Calculated properties

- a free-standing (-111) film of 6 cation layers cut from monoclinic (P21/c) ZrO2, bare, doped with 2 Gd for Zr and 1 O vacancy per 44 Å² cell, dopants in the middle layers: r2SCAN on r2SCAN+rVV10 geometries (remark: not checked against measurements) E<sub>sol</sub> (from bixbyite Gd<sub>2</sub>O<sub>3</sub>, releasing m-ZrO<sub>2</sub>) 0.696 eV per Gd, vacuum-level step change abs(ΔE<sub>vac</sub>(doped) − ΔE<sub>vac</sub>(undoped)) 0.45 eV